Simulation summary

Calculations on TaAgAl (P4/nmm) with r²SCAN yield a calculated band gap E<sub>g</sub> of 0.00 eV.
With r²SCAN, we obtain for α-GaF<sub>3</sub> (spin polarisation off) a density of 4.56 g/cm³ and a cohesive energy of 4.23 eV/atom. When GaF3 (R-3c) is measured, the density is 4.47 g/cm³ (298 K) and the cohesive energy is 4.35 eV per atom (heats of formation).
Calculations on C4 Mo1 Ta1 Ti2 (P6<sub>3</sub>/mmc, No. 194) with r²SCAN yield a volume of 10.4 Å³ per atom.
With HSE06, we obtain for Na1 O24 Tc1 Y11 Zr3 (P1, No. 1) a calculated band gap E<sub>g</sub> of 2.36 eV.
With the RPA on parting layers (on PBEsol's orbitals, with r2SCAN+rVV10's spacing and relaxation), we obtain for H1 Mo1 N3 Si1 (R3m, No. 160) an E<sub>exf</sub> (RPA) of 28.1 meV Å⁻².
Calculations on BaCa7Ta16O48 (Cm) (no spin) with r2SCANh yield a ΔH<sub>f</sub> of -3.22 eV/atom.
With r2SCAN+U+rVV10, we obtain for Gd1 Ge15 O48 Ti16 (P1, No. 1) a bulk modulus B of 56 GPa.
With r²SCAN, we obtain for Be63 La4 Si4 (P-6, No. 174) a volume of 10.1 Å³ per atom.
With r²SCAN, we obtain for B2 Lu1 Mn1 (Pnma, No. 62) an elastic shear modulus of 133 GPa and a Young's modulus of 300 GPa.
With HSE06, we obtain for As2 Be4 O1 (I-42d, No. 122) a calculated band gap E<sub>g</sub> of 1.01 eV.
With r2SCAN+rVV10, we obtain for the Sb2 Se4 Si1(201) surface (P4<sub>2</sub>/m, No. 84) a surface formation energy of 0.28 J m⁻².
With r2SCAN+U, we obtain for the neutral O vacancy in Co1 O12 Rb2 Te3 (Pmna, No. 53) (O-rich limit) a formation enthalpy of 1.20 eV.
With HSE06, we obtain for Al2 S1 Se1 (R3m, No. 160) a calculated E<sub>g</sub>^dir of 3.27 eV and a calculated band gap including spin-orbit coupling of 2.21 eV.
Calculations on As1 Mg2 Rb2 Sb1 (P4mm, No. 99) (gap: HSE06, wavelength: 589, thickness: 500) with r²SCAN yield a calculated Kane parameter E<sub>p</sub> for the transition across the lowest direct bandgap of 4.30 eV.
Calculations on the Au6 Hf11 N6(001) surface (Pmmn, No. 59) with r²SCAN yield a surface formation energy of 1.13 J m⁻².
With r²SCAN, we obtain for Mn1 Ni4 Pr1 (F-43m, No. 216) an elastic shear modulus of 46 GPa and a Young's modulus of 124 GPa.
With r²SCAN, we obtain for P2 Ti1 (I4/mcm, No. 140) an elastic shear modulus of 89 GPa and a Young's modulus of 219 GPa.
With r²SCAN, we obtain for Cu3 P1 S1 Se3 (Pmn2<sub>1</sub>, No. 31) a calculated band gap E<sub>g</sub> of 0.59 eV.
With r2SCAN+U, we obtain for Co2 O7 P2 (P2<sub>1</sub>/c, No. 14) a largest local moment of 2.62 μB, a magnetization of 0.00 T and a magnetic energy difference ΔE = E<sub>other</sub> − E<sub>FM</sub> (lowest-energy other order) of -3 meV per magnetic atom.
Calculations on Al2 Mo1 O6 (P4<sub>2</sub>/mnm, No. 136) with HSE06 yield a calculated band gap E<sub>g</sub> of 2.21 eV.
Calculations on Cs5 F9 O6 Ti4 (P6<sub>3</sub>/mmc, No. 194) with HSE06 yield a magnetization M of 0.00 μ_B/atom.
With DD-RSH-CAM with spin-orbit coupling, we obtain for Ba1 Ca1 Si1 (P4/nmm, No. 129) a calculated band gap E<sub>g</sub> of 0.30 eV.
With r²SCAN, we obtain for La8 O48 Sb8 Tc1 Ti7 (P312, No. 149) a volume of 13.7 Å³ per atom.
Calculations on In2 Mo3 S6 W3 (P-6, No. 174) with r2SCAN+rVV10 yield a density of 7.45 g/cm³, an energy above the convex hull of competing phases of 149 meV atom⁻¹ and a cohesive energy of 5.27 eV/atom.
With r2SCAN+rVV10, we obtain for CuHg2Te2I (Cmc21) a magnetization M of 0.00 μ_B/atom.
Calculations on the Ge2 S1 Se1(103) surface (P2<sub>1</sub>/m, No. 11) with r2SCAN+rVV10 yield a surface formation energy of 0.33 J m⁻².
With HSE06, we obtain for half-Heusler ScPtSb a calculated E<sub>g</sub>^dir of 1.30 eV and a calculated band gap including spin-orbit coupling of 0.78 eV.
With r2SCAN+rVV10, we obtain for Al1 B2 (P6/mmm, No. 191) a magnetization M of 0.00 μ_B/atom.
With r²SCAN, we obtain for Cd2 P1 Pt3 (P4<sub>1</sub>32, No. 213) a volume of 16.4 Å³ per atom.
Calculations on an interstitial H atom in Ru3 Si1 Zn2 (P-3m1, No. 164) with r²SCAN yield a single-atom hydrogen binding energy in the host of -0.48 eV, a volume change on inserting one H atom of 3.2 Å^3 and a ΔM<sub>tot</sub> of the cell on adding one H atom of -0.88 μB.
With r²SCAN, we obtain for the Ba3 N21 Ti14(01-15) surface (R3, No. 146) a surface formation energy of 1.31 J m⁻².
Calculations on AgCdBeAlS4 (Pc) with r2SCAN+rVV10 yield a magnetization M of 0.00 μ_B/atom.